formula & space group & case & functional & remark & result \\
\hline
aminated (001) facet of monoclinic HfO$_2$ with bridge sites occupied by NH$_2$ at 3.8 groups/nm² and OH at 3.8 groups/nm² & - & reaction BuSH → SBu* + H* (by S-H scission; BuSH = butanethiol), 1.06 nm² cell, gas at 10 Pa & transition-state theory on rev-vdW-DF2//r²SCAN+rVV10 & this method missed its lab check on sticking probabilities; the product can fall back, so it assumes a further step that takes 1 s; the slab has a lower form; with estimated vibrations & base-10 logarithm of the per-site net rate in s⁻¹ at 150 °C, assuming no competing reactions -7.8; base-10 logarithm of the per-site net rate in s⁻¹ at 250 °C, assuming no competing reactions -9.0; base-10 logarithm of the per-site net rate in s⁻¹ at 350 °C, assuming no competing reactions -9.8; base-10 logarithm of the per-site net rate in s⁻¹ at 450 °C, assuming no competing reactions -10.4 \\
fcc Rh(111)/Si (7.1 atoms/nm²)/fcc Rh(111) interface & - & listed from the bottom up, close-packed rows parallel, the two leads aligned & PBEsol & the same calculation in r2SCAN missed its lab check; an idealized interface; the parted faces rebuild & W$_{sep}$ (weakest cleavage plane) 4.34 J m-2 \\
non-crystalline In–Ga–Zn oxide with [In]:[Ga]:[Zn] = 2:1:2 & - & 12 O atoms (those within 4 Å of the defect) at an O vacancy holding one H (charge -1; as H on metal; the missing O was bonded to 1 In, 1 Ga and 1 Zn; nearest metals Ga at 1.9 Å, Zn at 1.9 Å, In at 2.2 Å, In at 3.5 Å and Ga at 3.5 Å) & r2SCAN & not checked against measurements; a learned potential made the glass; it may ionize in a larger cell; metals trap two of the electrons, and in HSE06 such forms are almost never as stable as charge +1; without the cell's charged background, about 0.2 eV higher per unit of positive charge & mean initial-state chemical shift in O 1s binding energy with respect to the same sites in the defect-free host 0.04 eV \\
reaction Ti(N(CH3)2)2(Cp)* → Ti(N(CH3)2)2* + (Cp)* on Al-terminated Al3Ti(110) & - & - & harmonic transition-state theory on RPBE//rev-vdW-DF2 & the saddle has no imaginary mode on a rigid slab; a much lower path may exist; DFT didn't follow the whole path & log10(k$_1$/s⁻¹), forward step, T = 200 °C -1.8; log10(k$_1$/s⁻¹), forward step, T = 300 °C 1.0; log10(k$_1$/s⁻¹), forward step, T = 400 °C 3.0; log10 of the reverse rate constant in s⁻¹ at 300 °C, per site at unit coverages -1.3 \\
Mo(110), with half a layer of O in threefold hollows (2×1) & - & surface Mo atom (bonded to O and 10 Mo, and to O and C of the adsorbate; 1.1 Å below the adsorbate-free surface's top heavy atom) beside intact adsorbed W(CO)6, coverage 0.89 per nm² & r²SCAN ΔSCF on r²SCAN+rVV10 geometries & its lab check passed, but had no case like this; at best metastable, as a reacted form is lower & Mo 3d5/2 core-level binding energy relative to E$_F$ (calibrated against one experimental peak) 228.29 eV; XPS chemical shift of Mo 3d5/2 from the substrate component 0.39 eV; Mo 3d5/2 XPS shift due to initial-state effects, measured from the substrate's own peak 0.53 eV; final-state relaxation term in BE(Mo 3d5/2) − BE(substrate Mo 3d5/2) -0.14 eV \\
amorphous InGaZnO4 of low density (5.24 g/cm³) & - & In atom (with a share of the trapped electrons; neighbours O at 2.10, 2.12 and 2.19 Å; nearest metal Zn at 2.53 Å; 1.8 Å from the defect) at an O vacancy (charge 0; the missing O was bonded to 2 In and 1 Zn; nearest metals In at 1.8 Å, Zn at 2.1 Å, In at 2.5 Å, Ga at 3.1 Å and Ga at 3.6 Å) & r2SCAN & not checked against measurements; a learned potential made the glass; with the core hole its sign may differ & initial-state chemical shift of the In 1s binding energy from its mean in the defect-free film 0.49 eV; In 1s binding energy shift in the initial-state approximation, relative to the same atom without the defect 0.23 eV \\
clean (0001) surface of cobalt & - & reaction H2 → H* + H*, 0.84 nm² cell & rev-vdW-DF2//r²SCAN+rVV10 & not checked against measurements & energy of the adsorbed products relative to the separated reactants -0.98 eV \\
an O vacancy in amorphous In-Ga-Zn oxide (In:Ga:Zn = 4:2:3) & - & 168-atom sample no. 6 & r²SCAN + transition-state theory & a learned potential made the glass; not checked against measurements; corrected for the glass's own relaxation & lg(D / cm² s⁻¹) at 100 °C, Fermi level at E$_C$, with trapping at charge 0 -19.9; lg(D / cm² s⁻¹) at 200 °C, Fermi level at E$_C$, with trapping at charge 0 -16.1; lg(D / cm² s⁻¹) at 300 °C, Fermi level at E$_C$, with trapping at charge 0 -13.6; lg(D / cm² s⁻¹) at 400 °C, Fermi level at E$_C$, with trapping at charge 0 -11.9 \\
vacant Si site near the interface between a pseudomorphic Si$_{0.75}$Ge$_{0.25}$ layer and its Si(001) substrate & - & 0.7 Å into the Si from interface 1, at a site bonded to 4 Si, Fermi level at the VBM of Si0.75Ge0.25, against Si & HSE06 & one site in one model; a nearby site is lower; a lower state of another sort isn't counted; not checked against measurements & E$_{form}$(q = +2) 4.43 eV; E$_{form}$(q = +1) 4.21 eV; E$_{form}$(q = 0) 4.13 eV; E$_{form}$(q = -1) 4.59 eV \\
O interstitial in an amorphous In-Ga mixed oxide (In:Ga = 1:1 by moles of metal) & - & at a site where it rests at charge 0 as a peroxide ion, with O bonded to In at 2.24 Å, In at 2.39 Å, In at 2.63 Å, and O bonded to In at 2.13 Å, In at 2.17 Å, Ga at 2.34 Å & HSE06 & a learned potential made the glass; not checked against measurements, and a related check on crystals missed; one site in one model & trap level E$_t$ − E$_v$ (0/-2) 1.46 eV \\
pristine (100) surface of TiN & - & tricarbonyl(1,3-cyclohexadiene)ruthenium adsorbed on a full inhibitor layer of pyridine (bound by pyridine → C5H4N* + ½ H2; 4.5 per nm²), less one molecule per cell,, 1.78 nm² cell & optB88-vdW//r²SCAN+rVV10 & not checked against measurements & energy change on adsorption of the intact molecule (negative if bound) -0.67 eV \\
monoclinic (P21/c) HfO2 with Si on 12.5% of the cation sites, with the dopants filling adjacent cation planes in turn, normal to the polar phase's b axis & - & stress-free, Hf28Si4O64 cell & r²SCAN+rVV10 & the monoclinic phase is strongly distorted & one third of the trace of the static dielectric tensor at fixed strain 17.9; lowest principal clamped static permittivity ε^S 14.8; middle eigenvalue of the static dielectric tensor at fixed strain 17.8; largest principal low-frequency dielectric constant, clamped (fixed strain) 21.2 \\
perovskite SrHfO$_3$ with 2 N substituting for O and 1 O vacancy per 8 formula units & - & lowest arrangement found, stress-free, space group P1, pseudocubic axes a ≤ b ≤ c & LDA & not checked against measurements & a-axis lattice constant 4.029 Å; cell parameter along the b axis 4.043 Å; unit cell parameter c 4.066 Å; V$_f$.u. 66.22 Å³; mean angle subtended at a shared anion by adjacent octahedral cations 156.8 degrees; maximum angular distortion of the unit cell from 90° 0.3 degrees \\
oxygen vacancy in Mo(110)/a-Al$_2$O$_3$/Mo(110) stack & - & 8.9 Å from the electrode's outer plane at interface 1, in the amorphous Al2O3, at a site bonded to 3 Al, 8.9×10¹³ per cm² & r2SCAN & one site in one model; not checked against measurements & E$_{form}$ (E$_F$ = electrode Fermi level, μ referenced to molecular O$_2$) 6.76 eV; ΔE$_{scav}$ for O from this site to an interstitial position in the bulk-like part of the electrode (< 0 favourable) 6.01 eV; energy to move O from this site to the nearer interface (negative if favorable) 2.25 eV \\
dissociative electron attachment to gas-phase SOBr$_2$ yielding SBr$_2$⁻ + O & - & - & PBE0-D3(BJ)//ωB97X-D3(BJ) & not checked against measurements & thermochemical threshold at 0 K 1.94 eV \\
gaseous Si(SiH3)F3 & - & name: trifluoro(silyl)silane & ωB97M-V//ωB97X-D3(BJ) & the ion is at best metastable & Si 3p character of the excess-electron orbital in the relaxed anion 45 %; Si 3s character of the excess-electron orbital in the relaxed anion 25 %; H 1s character of the excess-electron orbital in the relaxed anion 12 %; F 2p character of the excess-electron orbital in the relaxed anion 7 %; excess-electron orbital weight outside the occupied free-atom shells (relaxed anion) 9 %; root-mean-square orbital radius r$_{rms}$ of the excess electron (relaxed anion) 2.2 Å \\
freestanding (011)-oriented ZrO$_2$ thin film 8 cation layers thick, cut from the ferroelectric orthorhombic Pca2_1 phase & - & polar axis c, with 2 × (OH⁻ added on the positive face and H⁺ added on the negative face) per 38 Å² cell & HSE06 on r²SCAN+rVV10 geometries & not checked against measurements & bulk energy of the parent phase with respect to monoclinic P21/c bulk 62.7 meV per cation \\
bare anatase TiO$_2$(101) after fluorine-for-oxygen substitution (7.8 O nm⁻² replaced, F:O exchange ratio 2:1) & - & 1.16 nm² cell & r²SCAN+rVV10 & a rebuilt layer, which a real surface needn't reach & broken back-bond count per simulation cell 1 \\
gaseous Ga(NEtMe)3 & - & name: tris(ethylmethylamido)gallium & binary-encounter-Bethe (BEB) theory on Hartree-Fock orbitals with an ωB97M-V threshold & not checked against measurements & electron-impact total ionization cross section (TICS) at 50 eV 31.1 Å²; electron-impact total ionization cross section (TICS) at 70 eV 33.3 Å²; electron-impact total ionization cross section (TICS) at 100 eV 32.7 Å²; electron-impact total ionization cross section (TICS) at 200 eV 26.3 Å²; electron-impact total ionization cross section (TICS) at 500 eV 15.7 Å²; electron-impact total ionization cross section (TICS) at 1000 eV 9.65 Å² \\
hexagonal gallium(III) arsenide & P6$_3$mc & I3 (T2) fault on the (0001) plane & HSE06 on r²SCAN geometries & - & electron potential-energy step across the fault, towards the cation face -0.004 eV \\
NiAl(110) surface carrying 13.0 adsorbed bromine atoms per nm², with no adsorbates beforehand & - & 0.92 nm² cell & r²SCAN+rVV10 & a rebuilt layer, which a real surface needn't reach; from a provisional projection & ICOHP(Br-Al), mean for added Br bonded to 1 Al -6.66 eV; mean ICOBI per Br–Al bond, added Br with 1 Al neighbors 0.96 \\
the reaction WO2Cl2(g) + 5 SiH4(g) → WSi2(s) + SiCl2(g) + 2 SiO(g) + 10 H2(g) & - & - & optB88-vdW//rev-vdW-DF2 & this method missed its lab check, putting depositions too far uphill & ΔE$_{el}$ for the reaction 2.42 eV; ΔG$_{rxn}$ (200 °C, each gas at 1 bar) -1.83 eV; ΔG$_{rxn}$ (300 °C, each gas at 1 bar) -2.64 eV; ΔG$_{rxn}$ (400 °C, each gas at 1 bar) -3.46 eV \\
a-WO$_3$ vs. a-SiO$_2$ substrate pair (the former modeling W native oxide with 4.1 OH/nm², the latter with 4.1 OH/nm²) & - & initial uptake of dichlorobis(cyclopentadienyl)hafnium with no inhibitor, precursor at 10 Pa & transition-state theory on HSE06-D3(BJ)//r²SCAN+rVV10 (no better than guessing on published processes) & r2SCAN+rVV10 missed its lab check on sticking probabilities; first steps on ideal surfaces, not a film's selectivity; one patch of a glass that a learned potential made; the reference surface relaxed to a lower form; the slab has a lower form; this approach missed its lab check on selectivity; uptake on SiO2 may be too low; uptake on oxidised W may be too low & decimal log of the ratio of uptake rates on oxidized W and on SiO$_2$ at 250 °C 2.1 \\
CH$_2$ on the (211) surface of iridium & - & - & optB88-vdW//rev-vdW-DF2 & the same calculation in rev-vdW-DF2 missed its lab check & formation energy (reference species: CH$_4$(g), H$_2$(g)) 0.10 eV \\
rutile SnO$_2$ with 0.8 substitutions per nm² (2 Cl for one O) on its originally clean (110) facet & - & 1.29 nm² cell & r²SCAN+rVV10 & from a provisional projection; sensitive to the slab's thickness & ICOHP(Cl-Sn), mean for added Cl bonded to 1 Sn -5.59 eV; mean ICOBI per Cl–Sn bond, added Cl with 1 Sn neighbors 0.75 \\
acid hydrolysis of the Si–F bond in Si(SiH$_3$)$_3$–F (a cluster model of halogen-etched silicon) by H$_3$O⁺ in aqueous solution & - & 3 further explicit waters, etchant at 1 mol/L, direct path with no adduct & DLPNO-CCSD(T)/CBS//B3LYP-D4 plus ωB97M-V/SMD solvation & this method missed its lab check; no saddle was found, so a constrained structure stands in for it; a structure keeps a stray imaginary mode; probably too high, as the hydronium must stay beside the bond & ΔG(TS) vs. isolated reactants at 25 °C (Si–O formation, Si–F scission, 2 H transfers) 97.5 kJ/mol \\
β-Si$_3$N$_4$ (0001) facet functionalized with NH$_2$ at 6.0/nm² and NH at 6.0/nm² & - & Cl atom (in Cl2H2NZr; bonded to Zr; accepting an H bond from N; Cl-Zr 2.52 Å) of the adsorbed product of the step N-ZrCl3* + NH3 → N-ZrCl2(NH2)* + HCl (earlier: ZrCl4 binds at N-H and loses Cl as HCl), coverage 0.67 per nm² & r²SCAN+rVV10 & the product may have lower forms & H···A distance as acceptor A in N–H···A 2.30 Å; vertical position with respect to the top non-H surface atom prior to adsorption 1.6 Å \\
isolated system of one neutral helium atom and one neutral strontium atom & - & lowest electronic state found, relative to the separate atoms & scalar-relativistic ωB97M-V & not checked against measurements & interaction energy at a separation of 0.3 Å 684.4 eV; interaction energy at a separation of 0.35 Å 496.3 eV; interaction energy at a separation of 0.4 Å 369.2 eV; interaction energy at a separation of 0.45 Å 277.5 eV; interaction energy at a separation of 0.5 Å 210.5 eV; interaction energy at a separation of 0.6 Å 125.2 eV \\
isolated system of one neutral strontium atom and one neutral yttrium atom & - & lowest electronic state found, spin-unrestricted & scalar-relativistic Hartree-Fock & unlike r2SCAN's & number of unpaired electrons (n$_α$ − n$_β$) at r = 1.1 Å 5; number of unpaired electrons (n$_α$ − n$_β$) at r = 1.2 Å 3; number of unpaired electrons (n$_α$ − n$_β$) at r = 2.2 Å 1; number of unpaired electrons (n$_α$ − n$_β$) at r = 2.4 Å 1; number of unpaired electrons (n$_α$ − n$_β$) at r = 2.6 Å 1 \\
aluminum nitride & - & substitutional barium on the aluminum site (Ba$_{Al}$), charge -1, no free-carrier scattering, 1e20 defects/cm³ & HSE06 (partly with r²SCAN force constants) + T-matrix and Boltzmann transport & the same calculation in r2SCAN missed its lab check on dopants that give free carriers; the defect's scattering is probably a little low; from a small supercell, whose images affect the defect strongly & mode-averaged phonon-defect scattering rate at 2 THz with only the interatomic force constants (IFCs) perturbed 1.9 ns⁻¹; mode-averaged phonon-defect scattering rate at 3 THz with only the interatomic force constants (IFCs) perturbed 18 ns⁻¹; mode-averaged phonon-defect scattering rate at 4 THz with only the interatomic force constants (IFCs) perturbed 180 ns⁻¹; mode-averaged phonon-defect scattering rate at 6 THz with only the interatomic force constants (IFCs) perturbed 180 ns⁻¹; mode-averaged phonon-defect scattering rate at 8 THz with only the interatomic force constants (IFCs) perturbed 130 ns⁻¹; mode-averaged phonon-defect scattering rate at 12 THz with only the interatomic force constants (IFCs) perturbed 78 ns⁻¹ \\
SiF$_2$(OH)⁻(g) → SiF$_2$⁻(g) + OH(g) & - & - & ωB97M-V//ωB97X-D3(BJ) & not checked against measurements & reaction energy for dissociation at 0 K 5.16 eV \\
amorphous InZnO_x (In/Zn = 1/5) & - & In atom (bonded to 5 O; 3.38 Å from the defect) at interstitial H (charge -1; as H on metal; nearest metals Zn at 1.6 Å, Zn at 1.7 Å, Zn at 2.4 Å, Zn at 2.6 Å and Zn at 3.1 Å) & r2SCAN & not checked against measurements; a learned potential made the glass; usually not the lowest form at this charge; without the cell's charged background, about 0.2 eV higher per unit of positive charge; with the core hole its sign may differ & initial-state chemical shift of the In 1s binding energy from its mean in the defect-free film -0.04 eV; In 1s binding energy shift in the initial-state approximation, relative to the same atom without the defect -0.17 eV \\